Calculated properties

With r²SCAN, we obtain for an O atom (bonded to 1 In, 1 Ga and 1 Zn; 2.44 Å from the defect) at an O vacancy holding two H (charge 0; as two H on metals; the missing O was bonded to 1 In, 1 Ga and 1 Zn; nearest metals Ga at 1.9 Å, Zn at 2.3 Å, In at 2.5 Å, Ga at 2.8 Å and Ga at 3.1 Å) in am-InGaZnO4 (remark: such values missed their lab check; a learned potential made the glass; includes a lasting rearrangement of the glass) a nuclear quadrupole coupling constant C_Q of ¹⁷O of 4.93 MHz and a ηQ of 0.45.
With scalar-relativistic Hartree-Fock, we obtain for a single gas-phase pair of neutral Hf and Bi atoms (lowest state identified, spin-unrestricted SCF) (remark: unlike r2SCAN's) a net unpaired electron count at an internuclear distance of 1 Å of 3 and a net unpaired electron count at an internuclear distance of 1.5 Å of 3.